Calculated properties

reaction Ir(MeCp)(chd)* + H* → Ir(chd)* + MeCpH* on Ir(211), MeCpH: 1-methylcyclopentadiene, chd: 1,3-cyclohexadiene
functional: RPBE//rev-vdW-DF2
remark: the saddle is only one stage's, and another may be higher; DFT didn't follow the whole path
reaction barrier referenced to the separately adsorbed reactants: 2.47 eV

non-crystalline SiO₂ with 4.1 surface OH groups per square nanometer, tetrakis(dimethylamido)hafnium adsorbed on a full inhibitor layer of dichlorodimethylsilane (bound by SiMe2Cl2 + H* → SiC2H6Cl* + HCl; 2.8 per nm²), 1.45 nm² cell
functional: HSE06-D3(BJ)//r2SCAN+rVV10
remark: not checked against measurements; one patch of a glass that a learned potential made; the slab has a lower form
molecular ΔE_ads (negative for binding): -0.75 eV

MoCl₅ adsorption on OH- and H-covered Si(100)-2×1, one OH and one H per dimer, all OH on the same side of the row, coverage 0.85 per nm², intact
functional: RPBE-D3//r2SCAN+rVV10
remark: not checked against measurements; the gap nearly closes, so it's sensitive to the cell and method
adsorption energy, defined as E(adsorbate/surface) − E(surface) − E(free adsorbate): -1.14 eV

polar o-Hf₀.₅Zr₀.₅O₂ with 3.12% of the cations replaced by Ca and 1.56% of the O sites left vacant as compensation, (001) film at 0% biaxial strain, one quasi-random Zr16Hf15CaO63 cell
functional: LDA
remark: not checked against measurements
lattice parameter a: 5.199 Å
lattice constant b: 5.001 Å
cell parameter c: 5.035 Å

Ir self-diffusion along the coincidence interface of Ir(111) with two sheets of graphene, matched at 13:16 surface cells, rotated by 13.9°, graphene strained by -0.5% and -0.5%
functional: RPBE+D4
remark: the same calculation in r2SCAN missed its lab check; an idealized interface
formation energy of an Ir vacancy, E_f^vac: 1.98 eV
self-interstitial formation energy E_f^SIA of Ir: 1.76 eV

one adsorbed Cu atom at a B-type step (triangular microfacet) of Cu(111) with an alternating Cu–Ru step edge
functional: transition-state theory on RPBE with PBEsol's prefactor
remark: the same calculation in r2SCAN+rVV10 missed its lab check on barriers; the added element's arrangement is assumed
rate constant k(25 °C) per path for hops along the step's lower edge: 1.6e+07 s⁻¹
rate constant k(100 °C) per path for hops along the step's lower edge: 1.8e+08 s⁻¹
rate constant k(250 °C) per path for hops along the step's lower edge: 2.7e+09 s⁻¹
rate constant k(400 °C) per path for hops along the step's lower edge: 1.3e+10 s⁻¹

3C-SiC (space group F-43m), H on C's site, charge +1, H relaxed off the site, like an interstitial beside a vacancy, no free-carrier scattering, 1e20 defects/cm³
functional: r2SCAN + T-matrix and Boltzmann transport
remark: this method missed its lab check on dopants that give free carriers; the defect's scattering is probably a little low
mean defect scattering rate of 2 THz phonons: 1.6 ns⁻¹
mean defect scattering rate of 3 THz phonons: 15 ns⁻¹
mean defect scattering rate of 4 THz phonons: 130 ns⁻¹
mean defect scattering rate of 6 THz phonons: 150 ns⁻¹
mean defect scattering rate of 8 THz phonons: 140 ns⁻¹
mean defect scattering rate of 12 THz phonons: 100 ns⁻¹

beta-Si₃N₄ (space group No. 176), C–P defect pair (CN–PSi), charge -1, spin 1/2, on the N site with 3 Si at a mean 1.74 Å, about Cs symmetry, nucleus: N with 2 Si at 1.68 to 1.71 Å and 1 P at 1.82 Å, 1.82 Å from the atom with the most spin, mean of 2 alike
functional: DD-PBE0 on HSE06 geometries
remark: this charge is never the stable one
isotropic part of the nitrogen-14 hyperfine tensor: 97.9 MHz
¹⁴N anisotropic hyperfine constant b (A∥ = a + 2b): 5.98 MHz
¹⁴N NQCC: -2.49 MHz
spin density integrated over the atom's Voronoi cell: 0.159 electrons

gas-phase ion-pair formation e⁻ + HCOOMe → CH3OCO⁺ + H⁻ + e⁻, parent molecule: methyl formate
functional: PBE0-D3(BJ)//ωB97X-D3(BJ)
remark: not checked against measurements
thermochemical threshold at 0 K: 10.95 eV

reactant complex of the gas-phase ligand exchange Mo(CH2CHCH2)Cp(CO)2 + AlH3 → MoHCp(CO)2 + AlH2(CH2CHCH2), singlet
functional: r2SCAN-D4//ωB97X-D3(BJ)
remark: not checked against measurements
relative enthalpy at 298 K (vs. separated reactants): -64.5 kJ mol⁻¹

diamond (C), substitutional Ga dopant (GaC), charge -1
functional: r²SCAN
off-center displacement of Ga: 0.00 Å

CaSi2 (space group I41/amd), r2SCAN structure
functional: HSE06 + Boltzmann transport with a constant mean free path
remark: not checked against measurements
transverse orbital magnetoresistance Δρ/ρ at Bλ = 100 T nm (averaged over three axes): 2.4 %
transverse orbital magnetoresistance Δρ/ρ at Bλ = 1000 T nm (averaged over three axes): 48 %
orbital Δρ∥/ρ0 averaged over three axes at Bℓ = 100 T·nm: 0.97 %
orbital Δρ∥/ρ0 averaged over three axes at Bℓ = 1000 T·nm: 17 %

RP-phase Sr₅Ti₄O₁₃, (001) film at +1% biaxial strain, space group Cmc21, the ideal Ruddlesden-Popper cell's axes a ≤ b, single domain at 0 K and fixed strain
functional: PBEsol
remark: the same calculation in r2SCAN+rVV10 missed its lab check; functionals disagree on how polar it is; the cell is polar, so this may be a frozen ferroelectric's response; its symmetry isn't settled
ΔD/(ε0 ΔE) normal to the film between E = ±1 MV/cm: 44.0
induced out-of-plane polarisation at a field of 1 MV/cm: 3.80 μC/cm²
electrostatic energy density stored at 1 MV/cm along the film normal: 1.89 J/cm³

CO₂ adsorbed on the clean W(110) surface, coverage 0.88 per nm², reacted: split into CO (on W) and O (on W), 1 C-O bond opened
functional: vdW-DF2
remark: the same calculation in r2SCAN+rVV10 missed its lab check; other products may be lower
reactive adsorption energy relative to the gas-phase molecule (negative = exothermic): -2.60 eV

interstitial-type O defect near the boundary of a SiO₂ layer on Si₃N₄, 0.5 Å into the amorphous Si3N4 from interface 1, bonded to 2 Si at charge +1, bonded to 2 Si at charge -2
functional: HSE06
remark: one site in one model; the defect moves or rebonds away from this site; its depth differs with its charge
net spin moment of the cell at charge -1: 1 Bohr magnetons
minimum bond length at the O atom (O–Si bond), charge state -1: 1.592 Å
intrinsic atomic orbital (IAO) partial charge of O in charge state -1: -0.93 e
maximum on-site spin moment from Hirshfeld partitioning, on N, charge state -1: 0.73 Bohr magnetons

dissociative electron ionisation of an isolated C₇F₈ molecule into C₆F₅⁺, neutral CF₃ and 2 outgoing electrons, parent molecule: octafluorotoluene
functional: ωB97M-V//ωB97X-D3(BJ)
remark: a ground state's spin is unsure; spin-contaminated
thermochemical threshold at 0 K: 14.33 eV